cubic double perovskite WZnBa2O6 was studied in r²SCAN, where its mean on site force constant (Ba) equals 114 N/m, its mean on site force constant (Zn) equals 102 N/m, its mean on site force constant (W) equals 606 N/m and its mean on site force constant (O) equals 184 N/m.
Within HSE06+SOC, hole carriers in Re2Th2Si2C (C2/m) is found to have a Seebeck coefficient at 600 K (doping 1e+18 per cm³) of -17 μV/K, a Seebeck coefficient at 600 K (doping 1e+19 per cm³) of -16 μV/K, a Seebeck coefficient at 600 K (doping 1e+20 per cm³) of -10 μV/K and a Seebeck coefficient at 600 K (doping 1e+21 per cm³) of 42 μV/K.
Within HSE, BiGa2O6As (C2/c) is found to have an electronic permittivity of 3.99, a refractive index of 2.00, a birefringence of 0.164, a reflectance below the gap of 0.111 and an electronic polarisability of 16.7 Å³ per formula unit.
N-type conduction in Zn2Sr2O2TeSe (P3m1) was studied in r2SCAN+SOC, where its Seebeck coefficient at 900 K (doping 1e+18 per cm³) equals -474 μV/K, its Seebeck coefficient at 900 K (doping 1e+19 per cm³) equals -280 μV/K and its Seebeck coefficient at 900 K (doping 1e+20 per cm³) equals -109 μV/K.
InCa3Na3P4 (P6_3mc) was studied in r²SCAN, where its mean longitudinal polar phonon equals 33 meV.
La2Rh3Si5 (Ibam) was studied in r²SCAN, where its highest mode slope equals 5.8 cm-1/GPa, its highest mode Gruneisen parameter equals 2.22, its least Gruneisen parameter of modes from 50 cm-1 equals -2.0 and its bulk modulus equals 142 GPa.
Within r²SCAN, Co2Ge (Pnma) (at 300 K) (remark: metallic, and in good metals electrons carry most of the heat; the lattice part leaves out scattering by electrons, so may be too high) is found to have a lattice thermal conductivity within one 100 nm grain (a) of 2.7 W/(m K), a lattice thermal conductivity within one 100 nm grain (b) of 4.3 W/(m K) and a lattice thermal conductivity within one 100 nm grain (c) of 3.5 W/(m K).
SrSc2(SeO3)4 (P-1) was studied in r²SCAN, where its strongest infrared line equals 700 cm-1, its strongest infrared line's intensity equals 2594 km/mol, its total infrared intensity equals 14679 km/mol and its highest polar longitudinal frequency equals 882 cm-1.